Calculated properties

formula; space group; case; functional; remark; result
Hf3O3N2; Cmcm, #63; Nb_Hf center, 8f lattice site located at 0, 0.14, 0.56; r2SCAN with HSE06 band edges; further charges may be stable; "zero phonon line (hole capture at charge 0) 3.19 eV; relaxation energy (hole capture at charge 0) 0.79 eV; mean phonon energy (hole capture at charge 0) 76 meV; lower bound on the Huang Rhys factor (hole capture at charge 0) 10.4; classical barrier to nonradiative capture (hole capture at charge 0) 1.81 eV; emission peak if radiative (hole capture at charge 0) 2.40 eV"
Cu2HgSnSe3S; Cm; -; GW (G₀W₀@HSE06); -; computed least direct gap 0.51 eV